{"compound": "clean W(110) surface", "system": "reaction HfCp(NMe2)3 → C11H22HfN3* + H* (by C-H scission; HfCp(NMe2)3 = (cyclopentadienyl)tris(dimethylamido)hafnium) at a full inhibitor layer of 1,3-dimethylimidazol-2-ylidene (bound by IMe → C5H7N2* + ½ H2; 3.4 per nm²), A = 1.48 nm² per cell", "method": "optB88-vdW//r2SCAN+rVV10", "remark": "not checked against measurements; a product has no bond to the surface, and might desorb", "reaction energy before product desorption, relative to the separated reactants [eV]": -0.06}
{"compound": "SiF3CH3* dissociation to CH3* + SiF3* on NiSi2(111)-Si", "method": "optB88-vdW//rev-vdW-DF2", "remark": "not checked against measurements", "reaction energy at infinite separation of the adsorbed species [eV]": -0.51}
{"compound": "reaction (Cp)* → cyclo[CCHCHCHCH]* + H* on Rh(111) precovered with 3.0 I per nm²", "system": "in-plane cell area 1.01 nm²", "method": "RPBE//rev-vdW-DF2", "remark": "not checked against measurements", "reaction energy at infinite separation of the adsorbed species [eV]": 0.79}
{"compound": "surface reaction MoO2Cl2(ads) + B(ads) → MoO2Cl(ads) + BCl(ads) on Mo(110)", "method": "RPBE//rev-vdW-DF2", "remark": "this method puts whole depositions too far uphill", "reaction energy at infinite separation of the adsorbed species [eV]": -0.05}
{"compound": "a-Al2O3 (7.2 OH/nm²)", "system": "reaction O-H* + SiMe2(NMe2)2 → O-SiMe2(NMe2)* + HNMe2 (SiMe2(NMe2)2 = bis(dimethylamino)dimethylsilane), A = 1.11 nm² per cell", "method": "ωB97M-V//r2SCAN+rVV10", "remark": "not checked against measurements; one patch of a glass that a learned potential made; the slab has a lower form", "reaction energy between isolated reactants and isolated products [eV]": -1.19}
{"compound": "clean Ru(0001) surface", "system": "reaction Ru(chd)(CO)3 → Ru(chd)(CO)2* + CO* (Ru(chd)(CO)3 = tricarbonyl(1,3-cyclohexadiene)ruthenium) at a full inhibitor layer of 3-hexyne (bound by hexyne → C6H9* + ½ H2; 3.2 per nm²), A = 1.57 nm² per cell", "method": "optB88-vdW//r2SCAN+rVV10", "remark": "not checked against measurements", "reaction energy before product desorption, relative to the separated reactants [eV]": -0.22}
{"compound": "β-Si3N4(0001) with 6.0 OH/nm² and 6.0 NH/nm²", "system": "reaction OH* + AcOH → OAc* + H2O (AcOH = acetic acid), A = 1.50 nm² per cell", "method": "r2SCAN+rVV10", "remark": "not checked against measurements; the slab has a lower form", "reaction energy before product desorption, relative to the separated reactants [eV]": -0.28, "reaction energy between isolated reactants and isolated products [eV]": -0.06, "energy of desorption of the volatile product [eV]": 0.22}
{"compound": "surface reaction CH3CO(ads) + O(ads) → CH2CO(ads) + OH(ads) on Ni(111)", "method": "optB88-vdW//rev-vdW-DF2", "remark": "not checked against measurements", "reaction energy at infinite separation of the adsorbed species [eV]": 0.50}
{"compound": "pristine TiN(100) surface", "system": "etch step HBr(g) → Br (on 1 Ti) + H (on 1 N) (HBr splitting its H-Br bond, starting over Ti and N), surface area of 1.16 nm² per cell", "method": "RPBE//r2SCAN+rVV10", "remark": "not checked against measurements; its electronic state is in doubt", "reaction energy referenced to the separated reactants [eV]": -0.87}
{"compound": "methylated amorphous SiO2 (a model of SiOCH), with 2.8 Si-CH3 and 1.4 OH per nm²", "system": "reaction O-H* + Ta(NMe2)5 → O-Ta(NMe2)4* + HNMe2 (Ta(NMe2)5 = pentakis(dimethylamido)tantalum), 1.45 nm² cell", "method": "ωB97M-V//r2SCAN+rVV10", "remark": "not checked against measurements; one patch of a glass that a learned potential made; the slab may have a lower form", "reaction energy before product desorption, relative to the separated reactants [eV]": -1.90, "reaction energy between isolated reactants and isolated products [eV]": -1.50, "energy of desorption of the volatile product [eV]": 0.40}
{"compound": "Ir(211): CCCC* → 2 C2*", "method": "optB88-vdW//rev-vdW-DF2", "remark": "not checked against measurements", "reaction energy at infinite separation of the adsorbed species [eV]": -1.00}
{"compound": "Al(CH3)3* → Al(CH3)2* + CH3* on Al-terminated θ-CuAl2(001) with 21.9 preadsorbed Cu atoms per nm²", "system": "in-plane cell area 1.46 nm²", "method": "optB88-vdW//rev-vdW-DF2", "remark": "this method puts whole depositions too far uphill; the surface itself rearranges; the layer rearranges into a lower form than its reference; an adsorbed state may be short-lived; the layer has a lower arrangement that the search missed; the layer is metastable; the products may have a lower form, or attract", "reaction energy at infinite separation of the adsorbed species [eV]": 0.78}